{"compound": "amorphous-phase InGaZnO4", "system": "In atom (with a share of the trapped electrons; neighbours O at 2.17, 2.18, 2.22 and 2.25 Å; nearest metal In at 2.94 Å; 3.19 Å from the defect) at interstitial H (charge -1; as a hydroxyl; nearest metals Zn at 2.2 Å, Ga at 2.2 Å, Ga at 2.6 Å, Zn at 2.8 Å and In at 3.1 Å)", "method": "HSE06 ΔSCF on r2SCAN geometries", "remark": "not checked against measurements; a learned potential made the glass; metals trap two of the electrons, and in HSE06 such forms are almost never as stable as charge +1; includes a lasting rearrangement of the glass; without the cell's charged background, about 0.2 eV higher per unit of positive charge", "In 3d core-level binding energy shift relative to the In average in the defect-free film [eV]": -0.10}
{"compound": "amorphous In-Ga-Zn oxide (In:Ga:Zn = 10:1:1)", "system": "In atom (neighbours O at 2.06, 2.11, 2.12, 2.16 and 2.28 Å; nearest metal In at 3.09 Å), defect-free, quenched sample 1", "method": "LAK ΔSCF on r2SCAN geometries", "remark": "not checked against measurements; a learned potential made the glass", "In 3d core-level binding energy shift relative to the In average in the defect-free film [eV]": 0.06}
{"compound": "amorphous-phase In2O3", "system": "In atom (with a share of the trapped electrons; neighbours O at 2.14, 2.14, 2.16 and 2.45 Å; nearest metal In at 2.88 Å; 3.1 Å from the defect) at interstitial H (charge -1; as a hydroxyl; nearest metals In at 2.4 Å, In at 2.5 Å, In at 2.6 Å, In at 2.8 Å and In at 3.1 Å)", "method": "LAK ΔSCF on r2SCAN geometries", "remark": "not checked against measurements; a learned potential made the glass; the structure isn't a minimum in HSE06; metals trap two of the electrons, and in HSE06 such forms are almost never as stable as charge +1; includes a lasting rearrangement of the glass; without the cell's charged background, about 0.2 eV higher per unit of positive charge", "In 3d core-level binding energy shift relative to the In average in the defect-free film [eV]": 0.01}